TaNbW2Se6S2 (space group Pm, no. 6) was studied in r2SCAN+D3(BJ), where its enthalpy of formation equals -0.85 eV/atom.